ordered W₀.₅Mo₁.₅CuAl₅ (Cmmm), neutral aluminum vacancy defect (Vac_{Al}) (next to 6 Al, 2 Cu, 3 Mo and 1 W), periodic cell with 32 atoms by HSE06 hybrid DFT → N(E) within ~0.4 eV of EF 0.318 states/eV per atom
BaRh2Sb (R-3m), Pb substituting for Sb, 1 in 8 by r2SCAN meta-GGA → N(E) within ~0.4 eV of EF 0.457 states/eV per atom
RbCuTe₃ (C2/c) by HSE06 hybrid DFT → N(E) within ~0.4 eV of EF 0.261 states/eV per atom
rock-salt hafnium nitride by LAK → N(E) within ~0.4 eV of EF 0.291 states/eV per atom
platinum monoboride (PtB) (R3̄m), gallium atom occupying a boron lattice site (Ga_{B}), 1/14 substitution by r2SCAN+SOC → N(E) within ~0.4 eV of EF 0.255 states/eV per atom
TaTcIrAl (F-43m), Nb substituting for Ta, 25% Nb by optB88-vdW → N(E) within ~0.4 eV of EF 0.104 states/eV per atom
Ag₇Al₃ (P1̄), lead atom occupying an aluminum lattice site (Pb_{Al}) (next to 12 Ag), 1/9 substitution by HSE06 hybrid DFT → N(E) within ~0.4 eV of EF 0.236 states/eV per atom
Y₃O (P6₃22), neutral oxygen vacancy defect (Vac_{O}), periodic cell with 24 atoms by HSE06 hybrid DFT → N(E) within ~0.4 eV of EF 0.970 states/eV per atom